Simulation summary

| crystal | case | theory | remark | energy of the initial state relative to the neutral dangling bond alone, H2 in the gas and a hole at the valence edge of 4H-SiC [eV] |
|---|---|---|---|---|
| a C dangling bond (backed by three Si) near the interface of SiO2 on the polar faces of 4H-SiC | 0.8 Å into the 4H-SiC from interface 2, the C face, (000-1), of 4H-SiC against SiO2, total charge +1, reaction: C-H + H in a bond of the channel → bare C + H2 | r2SCAN meta-GGA | one path at one site in one model; an end point may not be fully relaxed; the path dips below its start; the same calculation in HSE06 missed its lab check | -1.01 |